Simulation summary

| Crystal | Space group | Theory | net spin moment [Bohr magnetons per atom] |
|---|---|---|---|
| NaBiTi2O6 | P4mm | r²SCAN | 0.00 |
| trigonal Co3SrO6 | #163 | r2SCAN+U | 0.00 |
| rhombohedral Y3CsAs2S2 | #166 | r²SCAN | 0.00 |
| orthorhombic LaSb2 (lanthanum diantimonide) | #64 | r²SCAN | 0.00 |
| cubic RhAcTe | #216 | r²SCAN | 0.00 |
| monoclinic ScMn2LiSe4 | #14 | r2SCAN+rVV10 | 0.00 |
| cubic Os2KO6 | #225 | PBE | 0.00 |
| tetragonal Ba(OH)F·2H2O | #129 | r2SCAN+rVV10 | 0.00 |